DFT-LDA run on Rb3TeF (space group No. 221), +3% biaxial strain in the (001) plane finished: calculated lowest direct band-gap energy E_dir = 1.934 eV
optB88-vdW run on GaAlN2 (space group No. 160), +1.2% biaxial strain in the (0001) plane finished: calculated lowest direct band-gap energy E_dir = 2.403 eV